DFT results

the reaction C2H5* → CH3CH* + H* on Al-terminated Al3Ta(110)
functional: rev-vdW-DF2
remark: not checked against measurements
reaction energy E_rxn, non-interacting separate adsorbates: 0.60 eV

2×1 reconstruction of Si(100) with one NH₂ and one H coadsorbed on each dimer and NH₂ at the same end of every dimer in a row, reaction Si-H* + SiMe3(NMe2) → Si-NMe2* + SiHMe3 (SiMe3(NMe2) = (dimethylamino)trimethylsilane), lateral cell area: 1.18 nm²
functional: r²SCAN+rVV10
remark: not checked against measurements
reaction energy from the separated reactants to the adsorbed products: -0.24 eV
reaction energy between isolated reactants and isolated products: 0.07 eV
desorption energy of the gaseous by-product: 0.30 eV

Si(CH₃)₂* fragmentation step giving SiCH₃* + CH₃* on an Mo(110) slab
functional: r²SCAN+rVV10//rev-vdW-DF2
remark: not checked against measurements
reaction energy E_rxn, non-interacting separate adsorbates: -0.99 eV

the reaction CH2CO* → CH2* + CO* on Rh(211)
functional: optB88-vdW//rev-vdW-DF2
remark: not checked against measurements
reaction energy E_rxn, non-interacting separate adsorbates: -0.75 eV

bare Ru(0001), reaction [C2H5O]* + Hf(MeCp)2Me(OMe) → Me* + [C2H5O]Hf(MeCp)2(OMe) (Hf(MeCp)2Me(OMe) = methoxo(methyl)bis(methylcyclopentadienyl)hafnium) at a full inhibitor layer of ethanol (bound by EtOH → C2H5O* + ½ H2; 5.7 per nm²), less one molecule per cell,, 1.57 nm² cell
functional: r²SCAN+rVV10
remark: not checked against measurements
reaction energy from the separated reactants to the adsorbed products: -0.58 eV

α-cristobalite SiO₂(101) with single silanols (one OH per surface Si) at 4.9 per nm², reaction O-SiMe2(NMe2)* + OH → O-SiMe(NMe2)(CH2)* + H2O (hydrogen abstraction by a radical; following O-H* + SiMe2(NMe2)2 → O-SiMe2(NMe2)* + HNMe2; the grafted Si is bonded to one O of the surface), 1.63 nm² slab cell
functional: ωB97M-V//r²SCAN+rVV10
remark: not checked against measurements
energy of the separated products relative to the separated reactants: -0.67 eV
reaction energy from separated reactants to adsorbed products, before desorption: -0.81 eV
desorption energy of the gaseous product: 0.14 eV

amorphous In2O3, reaction In-O + HF → In-F + H-O of one molecule with one In-O bond, at one 2.14 Å bond picked as typical, with the attacked In bonded to 6 O, and the leaving O to 3 In at angles of 100° and 118° to the bond
functional: r²SCAN+rVV10
remark: this method missed its lab check on reaction energies; a learned potential made the glass; other bonds change too; the search is unsure in glasses with a metal; the molecule falls apart with no barrier; the attacked bond doesn't fully break
reaction energy ΔE referenced to the isolated molecule and the bare glass, negative if favorable: -0.09 eV

WBr₅* + BH₂* → WBr₄* + BH₂Br* on W(110)
functional: rev-vdW-DF2
remark: this method puts whole depositions too far uphill
reaction energy E_rxn, non-interacting separate adsorbates: -0.19 eV

otherwise H-terminated 4H-SiC(0001̄) with bilayer steps, reaction CH3* + H* → CH4(g) (recombinative desorption) at two neighbouring atoms of a step's edge (Si-CH3 and Si-H), 2.62 nm² slab cell
functional: HSE06-D3(BJ)//r²SCAN+rVV10
remark: not checked against measurements; a state with two lone dangling bonds may have a lower, spin-polarized form; a structure isn't fully relaxed; its electronic state is in doubt
reaction energy including product desorption: 2.95 eV
reaction energy with products still adsorbed: 2.75 eV
desorption energy of the gaseous product: 0.19 eV

CCHCH₂CCCH₂CHC* → CCHCH₂CCCHCHC* + H* on Ir(211)
functional: r²SCAN+rVV10//rev-vdW-DF2
remark: not checked against measurements
reaction energy E_rxn, non-interacting separate adsorbates: -0.85 eV

clean Cu(111), reaction Mo(MeCp)(CO)2(NO) → C8H6MoNO3* + H* (by C-H scission; Mo(MeCp)(CO)2(NO) = dicarbonyl(methylcyclopentadienyl)(nitrosyl)molybdenum), lateral cell area: 0.88 nm²
functional: optB88-vdW//r²SCAN+rVV10
remark: not checked against measurements
reaction energy from the separated reactants to the adsorbed products: -0.34 eV

CHCHC(CHC)CHC* fragmentation step giving CCHCCHC* + C₂H₂* on an Ni(111) slab
functional: rev-vdW-DF2
remark: not checked against measurements
reaction energy E_rxn, non-interacting separate adsorbates: -0.04 eV